## bare TiN(100), surface Ti atom (bonded to 5 N, and to O of the adsorbate; 0.1 Å below the adsorbate-free surface's top heavy atom; one of 3 alike) beside intact adsorbed tricarbonyl(2,3-dimethylbutadiene)ruthenium, coverage 0.86 per nm²
r2SCAN on r2SCAN+rVV10 geometries results
Bader charge of Ti (ground state): 1.89 e
Bader charge of Ti (with the core hole, counting its charge): 1.51 e
range of the initial-state Ti 2p3/2 shifts over the like atoms (highest less lowest): 0.06 eV